Computed values

Calculations on ordered Cs0.5K0.5Au in P4/mmm, tetragonal with DFT-r2SCAN yield a mixing energy relative to CsAu and KAu in the Pm-3m structure of 29.32 meV/atom.